DFT results

Q: What does ωB97M-V//ωB97X-D3(BJ) give for gaseous HfBr3 (name: hafnium tribromide)?
A: The Hf(5d) character of the hole left by vertical ionisation is 65 %, the Hf(6s) character of the hole left by vertical ionisation is 27 %, the hole-orbital weight outside the occupied free-atom shells (vertical ionization) is 8 % and the r_rms (ionized orbital, vertical ionization) is 1.5 angstrom.

Task: estimate the ωB97M-V//ωB97X-D3(BJ) result for gaseous Hf(EtCp) (name: (ethylcyclopentadienyl)hafnium) (remark: spin-contaminated).
Answer: Hf(5d) character of the hole left by vertical ionisation 70 %, Hf(6s) character of the hole left by vertical ionisation 14 %, C(2p) character of the hole left by vertical ionisation 8 %, hole-orbital weight outside the occupied free-atom shells (vertical ionization) 7 % and r_rms (ionized orbital, vertical ionization) 1.7 angstrom

Task: estimate the ωB97M-V//ωB97X-D3(BJ) result for gaseous HfH2F (name: fluorodihydridohafnium) (remark: a structure keeps a stray imaginary mode).
Answer: Hf(5d) character of the hole left by vertical ionisation 66 %, Hf(6s) character of the hole left by vertical ionisation 27 %, hole-orbital weight outside the occupied free-atom shells (vertical ionization) 8 % and r_rms (ionized orbital, vertical ionization) 1.5 angstrom

Q: What does ωB97M-V//ωB97X-D3(BJ) give for gaseous HfCp2H (name: bis(cyclopentadienyl)hydridohafnium)?
A: The Hf(5d) character of the hole left by vertical ionisation is 68 %, the C(2p) character of the hole left by vertical ionisation is 13 %, the Hf(6s) character of the hole left by vertical ionisation is 13 %, the hole-orbital weight outside the occupied free-atom shells (vertical ionization) is 4 % and the r_rms (ionized orbital, vertical ionization) is 1.8 angstrom.

Task: estimate the ωB97M-V//ωB97X-D3(BJ) result for gaseous HfHF2 (name: difluorohydridohafnium).
Answer: Hf(5d) character of the hole left by vertical ionisation 58 %, Hf(6s) character of the hole left by vertical ionisation 34 %, hole-orbital weight outside the occupied free-atom shells (vertical ionization) 7 % and r_rms (ionized orbital, vertical ionization) 1.6 angstrom

Q: What does ωB97M-V//ωB97X-D3(BJ) give for gaseous HfF3(NH3) (name: amminetrifluorohafnium)?
A: The Hf(5d) character of the hole left by vertical ionisation is 51 %, the Hf(6s) character of the hole left by vertical ionisation is 36 %, the hole-orbital weight outside the occupied free-atom shells (vertical ionization) is 8 % and the r_rms (ionized orbital, vertical ionization) is 1.7 angstrom.